Calculated properties

amorphous InGaZnO$_4$ with a low mass density of 5.24 g cm⁻³, O atom (bonded to 1 In, 1 Ga and 2 Zn; 2.82 Å from the defect) at an O vacancy (charge 0; the missing O was bonded to 1 In, 1 Ga and 1 Zn; nearest metals Ga at 1.5 Å, In at 1.9 Å, Zn at 3.0 Å, Zn at 3.4 Å and Zn at 3.7 Å) by r²SCAN (remark: not checked against measurements; a learned potential made the glass; with the core hole its sign may differ) => initial-state ΔBE(O 1s) vs. the O mean in the defect-free film 0.37 eV, defect-induced initial-state shift in the O 1s binding energy of the same atom 0.10 eV